DFT results

a-In-Zn-O (cation ratio In:Zn = 1:5), H atom (neighbours Zn at 1.82 Å (which has 3 O), In at 2.04 Å (5 O); nearest O at 2.69 and 2.75 Å) at an O vacancy holding one H (charge +1; as H on metal; the missing O was bonded to 2 In and 2 Zn; nearest metals Zn at 2.0 Å, In at 2.2 Å, Zn at 2.3 Å, In at 2.4 Å and In at 2.8 Å)
functional: LAK on r²SCAN geometries
remark: such values missed their lab check, which had only other elements; a learned potential made the glass
²H quadrupole coupling constant C_Q: 0.028 MHz
EFG asymmetry parameter η: 0.69

amorphous multicomponent oxide with In, Ga and Zn cations in a mole ratio of 3:2:1, H atom (neighbours In at 1.78 Å (which has 5 O), In at 2.17 Å (5 O); nearest O at 2.21 and 2.50 Å) at interstitial H (charge -1; as H on metal; nearest metals In at 1.8 Å, In at 2.2 Å, Zn at 2.8 Å, In at 3.2 Å and Ga at 3.4 Å)
functional: LAK on r²SCAN geometries
remark: such values missed their lab check, which had only other elements; a learned potential made the glass; usually not the lowest form at this charge
²H quadrupole coupling constant C_Q: 0.051 MHz
EFG asymmetry parameter η: 0.36